GeIn2N4Zn (Pmn21, no. 31), species: N2, start: crystal by r2SCAN => mass that the first step gives off as N2 6.6 %